Simulation summary

3.12 cat.% Al + 3.12 cat.% Sc co-doped tetragonal HfO2 (P42/nmc) with compensating O vacancies on 1.56% of O sites, stress-free, one quasi-random Hf30AlScO63 cell | r2SCAN+rVV10 (remark: the tetragonal cell is distorted, and is tetragonal only on average) | average bond distance of O to its bonded neighbors: 2.117 Å